First-principles data

When the etch step (*Si)2(*SiF)SnF + F2(g) → (*Si)(*SiF)SnF2 + *SiF (F2 breaking the Sn-Si back bond; Sn in place of the reacting Si atom) on Si(100)-(2×1):F with one F per dimer atom (simulation cell of 1.18 nm²) is calculated with r²SCAN+rVV10 (remark: its k-points omit Γ, so the gap may be too wide), the slab HOMO energy vs. vacuum before the reaction step is -6.86 eV, the vacuum-referenced lowest unoccupied eigenvalue of the slab prior to the step is -5.47 eV, the vacuum-referenced energy of the slab's highest occupied state after reaction and desorption of any volatile product is -7.17 eV and the bottom of the slab's unoccupied states relative to vacuum at the end of the step, with any evolved gas removed is -5.57 eV.
We ran r²SCAN+rVV10 on the reaction As4(g) → As4* (adsorption of a growth species) on clean AlAs(001)-c(4×4)β (1.28 nm² cell) (remark: its k-points omit Γ, so the gap may be too wide) and found that its highest occupied state of the slab prior to adsorption, with respect to vacuum is -5.33 eV, its LUMO of the slab before adsorption vs. vacuum is -4.16 eV, its energy of the highest occupied slab level after adsorption, vacuum-referenced is -5.31 eV and its lowest unoccupied state of the adsorbate-covered slab, relative to E_vac is -4.15 eV.
When the reaction OH* + AcOH → OAc* + H2O (surface group's replacement) on (101) face of α-cristobalite (SiO2) bearing 4.9 single silanols (≡Si–OH) per square nanometre (in-plane supercell area of 1.63 nm²) is calculated with r²SCAN+rVV10, the vacuum-referenced highest occupied level of the reacted slab once any volatile product has desorbed is -7.61 eV, the position of the reacted slab's lowest empty electronic state relative to E_vac after release of any product gas is -1.77 eV and the reaction-induced change in the cell's outward surface dipole, with any gaseous byproduct removed, relative to the surface before the step is 0.25 e Å.
When the etch step (*Ge)2SiCl2 + Cl2(g) → (*Ge)SiCl3 + *GeCl (Cl2 breaking the Si-Ge back bond; once the site has reacted with 1 Cl2) on Si0.5Ge0.5(100)-(2×1), with one Cl on each dimer atom (at the Si that starts bonded to Cl at 2.03, Cl at 2.09, Ge at 2.37 and Ge at 2.43 Å, whose 2.43 Å bond breaks, 1.22 nm² cell) is calculated with r²SCAN+rVV10 (remark: includes the strain of a crowded layer; its k-points omit Γ, so the gap may be too wide; one random arrangement of the alloy), the slab HOMO energy vs. vacuum before the reaction step is -6.29 eV and the vacuum-referenced lowest unoccupied eigenvalue of the slab prior to the step is -4.82 eV.
We ran r²SCAN+rVV10 on the etch step (*Ge)SiCl3 + HCl(g) → *GeH + SiCl4(g) (HCl breaking the last Si-Ge back bond) on hydrogen-terminated germanium (111) with one Ge-H bond per top-layer atom (simulation cell of 1.25 nm²) (remark: its k-points omit Γ, so the gap may be too wide) and found that its slab HOMO energy vs. vacuum before the reaction step is -4.97 eV, its vacuum-referenced lowest unoccupied eigenvalue of the slab prior to the step is -3.48 eV and its vacuum-referenced energy of the slab's highest occupied state after reaction and desorption of any volatile product is -4.69 eV.
We ran r²SCAN+rVV10 on the reaction N-H* + Ta(NtBu)(NMe2)3 → N-Ta(NtBu)(NMe2)2* + HNMe2 (first ligand exchange) on β-Si3N4(0001) with 6.0 NH2 and 6.0 NH per nm² (1.50 nm² cell) and found that its slab HOMO energy vs. vacuum before reaction is -4.24 eV, its lowest unoccupied eigenvalue of the slab prior to the step (E_vac = 0) is -0.54 eV and its Δμ⊥ per cell (TS minus unreacted surface, positive toward vacuum) is -0.14 e Å.
We ran r²SCAN+rVV10 on the etch step (*NH)2(*O)Si(OH) + HF(g) → (*NH)2SiF(OH) + *OH (HF breaking the Si-O back bond) on a-Si2N2O (1.7 NH2 nm⁻², 3.4 OH nm⁻², 3.4 NH nm⁻²) (cleavage of the 1.66 Å bond of the Si initially coordinated by O at 1.62 and 1.66 Å and N at 1.70 and 1.73 Å, cell area 1.18 nm²) (remark: one patch of a glass that a learned potential made; one site of one small amorphous model; the surface is metastable, as it has a lower form) and found that its slab HOMO energy vs. vacuum before the reaction step is -5.58 eV, its vacuum-referenced lowest unoccupied eigenvalue of the slab prior to the step is -1.14 eV, its Δμ⊥ per cell (initial surface → TS, outward positive) is -0.08 e Å and its transition-state Hirshfeld charge of the reacting oxygen atom is -0.17 e.
We ran r²SCAN+rVV10 on the etch step CF3I(g) → CF3 (on 1 Al and 1 O) + I (on 2 Al) (CF3I breaking its C-I bond) on bare (1-102)-oriented α-Al2O3 surface (simulation cell of 1.22 nm²) and found that its slab HOMO energy vs. vacuum before the reaction step is -6.57 eV, its vacuum-referenced lowest unoccupied eigenvalue of the slab prior to the step is -1.81 eV and its Δμ⊥ per cell (initial surface → TS, outward positive) is -0.14 e Å.